Calculated properties

Er(SO4)(OH) (P2_1/c, no. 14) / r2SCAN shifted to the HSE06 gap (remark: 4f levels left out) / absorption threshold for vertical transitions at α = 1 μm⁻¹ 7.98 eV / calculated absorption onset energy minus bandgap 0.25 eV / absorption threshold for vertical transitions at α = 10 μm⁻¹ 8.21 eV / direct-transition absorption coefficient α(589 nm) 0.00 per μm / theoretical maximum power conversion efficiency of a 0.5 μm thick solar cell from direct absorption 0.0 %
Na5AuO3 (C2/m, no. 12) / r2SCAN / distance between the nearest gold and oxygen atoms 2.01 Å / distance between the nearest sodium and oxygen atoms 2.29 Å